Simulation summary

Within GLLB-SC, Na2CdHfO4 [I-4m2] (at 3 GPa) is found to have a calculated smallest direct gap of 5.044 eV.